DFT results

[r2SCAN+U] Mn2Fe3Nb(PO4)6 (R3): electron density of states mass = 9.0 m_e, effective density of conduction states at 300 K = 6.8e+20 per cm³, distance to the next conduction band of its spin = 0.00 eV, distance to the conduction bottom of the other spin = 0.18 eV, hole mass = 4.7 m_e, hole density of states mass = 6.8 m_e
[r2SCAN+U] Co2CuF8Sr (Cmmm): electron density of states mass = 19 m_e, effective density of conduction states at 300 K = 2e+21 per cm³, distance to the next conduction band of its spin = 2.33 eV, hole mass = 7.4 m_e, hole density of states mass = 12 m_e, effective density of valence states at 300 K = 9.8e+20 per cm³